| Crystal | Symmetry | System | Functional | Result |
|---|---|---|---|---|
| Cs2Pa6As9 | P-31m, no. 162 | (0001) surface, same orientation, cut at a different position | PBE | E_surf 0.4 J/m^2 |
| matlockite-type SrBrF | P4/nmm, no. 129 | - | r2SCAN | ΔEf -3.4 eV/atom |